Fe2CuPdTe8 [C2/m, #12] by MACE-MPA-0 (machine-learned potential) => lowest zone-centre optic mode frequency (negative when imaginary) 47.74 1/cm
silver hydride (AgH) [P63mc, #186] by DFT (PBEsol) => lowest zone-centre optic mode frequency (negative when imaginary) 56.52 1/cm
NiHgC6N6 [Fm-3m, #225] by MACE-MPA-0 (machine-learned potential) => lowest zone-centre optic mode frequency (negative when imaginary) -98.92 1/cm
MgScGa6 [P4/mmm, #123] by PET-OMat-S (machine-learned potential) => lowest zone-centre optic mode frequency (negative when imaginary) 65.13 1/cm
TiZnPb2 [P4/mmm, #123] by HSE03 => lowest zone-centre optic mode frequency (negative when imaginary) -33.94 1/cm
Ir4In3Sn3 [P2/m, #10] by DFT (PBEsol) => lowest zone-centre optic mode frequency (negative when imaginary) 64.42 1/cm
La6SiPb2 [Amm2] by SevenNet-l3i5 (machine-learned potential) (remark: doubtful) => lowest zone-centre optic mode frequency (negative when imaginary) 35.03 1/cm
UCuGa [P-62m, #189] by DFT (r2SCAN) (remark: doubtful) => lowest zone-centre optic mode frequency (negative when imaginary) -115.6 1/cm
HfPdAgAl [F-43m] by hybrid DFT (HSE06) => lowest zone-centre optic mode frequency (negative when imaginary) 97.97 1/cm
Sc3RhNi2Ge3 [Amm2, #38] by SevenNet-l3i5 (machine-learned potential) => lowest zone-centre optic mode frequency (negative when imaginary) 75.73 1/cm
Ru3Ni2 [R-3m] by MACE-MPA-0 (machine-learned potential) => lowest zone-centre optic mode frequency (negative when imaginary) 92.53 1/cm
ordered TiCuGe0.5Si0.5Sb [P-4m2, #115] by PET-OMat-S (machine-learned potential) => lowest zone-centre optic mode frequency (negative when imaginary) 82.45 1/cm
Ba2PbTe3 [P-3m1, #164] by PET-OMat-S (machine-learned potential) => lowest zone-centre optic mode frequency (negative when imaginary) 33.66 1/cm
BaMoO4 [I41/amd] by PET-MAD-S 1.6 (machine-learned potential) => lowest zone-centre optic mode frequency (negative when imaginary) 39.22 1/cm
Pt5Ni3 [I-4m2, #119] by MACE-MPA-0 (machine-learned potential) => lowest zone-centre optic mode frequency (negative when imaginary) 80.17 1/cm
ordered BiOCl0.5Br0.5, freestanding sheet, -1% in-plane biaxial strain by SevenNet-l3i5+D3(BJ) (machine-learned potential) => lowest zone-centre optic mode frequency (negative when imaginary) 68.80 1/cm